Q: What does HSE06 hybrid DFT give for Bi2Sn3Te6 in R-3m?
A: The calculated band gap is 0.61 eV.

Task: estimate the r2SCAN meta-GGA result for TiTlSbO$_{6}$ in P312.
Answer: ε$_{elec}$ from r2SCAN 5.47

Q: What does r2SCAN+rVV10 give for Zr$_{2}$PSe$_{2}$ in R$\bar{3}$m?
A: The mean atomic volume is 22.4 Å^3/atom.

Q: What does HSE06 hybrid DFT give for Na2TlGdCl6 in R-3?
A: The calculated E$_{g}$^dir is 5.43 eV.

Task: estimate the r2SCAN+rVV10 result for the (10-17) surface of HfZrN2 in R-3m.
Answer: E$_{surf}$ 2.44 J/m²

Task: estimate the r2SCAN meta-GGA result for MnSrN$_{2}$ in P2$_{1}$/c.
Answer: maximum local moment m$_{max}$ 1.90 μB, volume magnetization μ$_{0M}$ 0.00 T and lowest energy among non-FM spin configurations, referenced to FM -102 meV per magnetic atom

Task: estimate the r2SCAN meta-GGA result for a ZnAu$_{5}$Pd$_{2}$(112) slab in P4mm (remark: on the second side of (112), next to Pd).
Answer: r2SCAN E$_{act}$ for H$_{2}$S_ads dissociation 0.18 eV, H$_{2}$S dissociation TS energy (r2SCAN) -0.579 eV and r2SCAN dissociative adsorption energy of H$_{2}$S (adjacent fragments) -1.31 eV

Q: What does r2SCAN meta-GGA give for Sr2AgAuO4 in C2/m?
A: The electron polaron level below the CBM is 1.07 eV, the stabilization energy due to electron self-trapping is 0.34 eV and the Au-centered electron polaron level depth is 1.07 eV.

Q: What does r2SCAN meta-GGA give for the (301) surface of LaPt2Zn4 in P42/mnm?
A: The E$_{surf}$ is 1.23 J/m².

Q: What does r2SCAN+rVV10 give for La$_{5}$GeS$_{4}$ in I4/m?
A: The formation energy per atom is -2.21 eV/atom.

Q: What does r2SCAN+rVV10 give for In$_{2}$BaSb$_{4}$ in P2$_{1}$/c?
A: The mean atomic volume is 37.2 Å^3/atom.

Q: What does r2SCAN meta-GGA give for CuPt$_{2}$Ti in I4/mmm?
A: The formation energy per atom is -0.82 eV/atom.

Q: What does r2SCAN meta-GGA give for Ca$_{3}$Si$_{2}$P$_{4}$ in P2$_{1}$/c?
A: The elongation of the Wulff shape is 1.01, the ECS flatness is 1.272, the Wulff area ratio A$_{hkl}$/A$_{total}$ for the dominant form is 36 %, the weighted surface energy of the Wulff shape is 0.77 J/m², the E$_{f}$ of a 5 nm nanoparticle is -0.898 eV/atom and the particle sphericity from the Wulff construction is 0.88.

Q: What does r2SCAN+rVV10 give for In$_{4}$Se$_{3}$S$_{2}$ in C2/m?
A: The crystal density is 5.02 g/cm^3, the signed distance to the hull of all other phases (positive above) is 87 meV atom⁻¹ and the E$_{coh}$ per atom is 3.38 eV/atom.

Task: estimate the r2SCAN meta-GGA result for CuGeAsSe in Pmn21.
Answer: mean atomic volume 21.8 Å^3/atom

Q: What does HSE06 hybrid DFT give for ZnCd$_{4}$Te$_{5}$ in I$\bar{4}$?
A: The calculated band gap is 1.61 eV.
When Cd0.8Zn0.2Te (alloy, F-43m) is measured, the optical gap is 1.57 eV (300 K, transmission cut-on energy, optical transmission).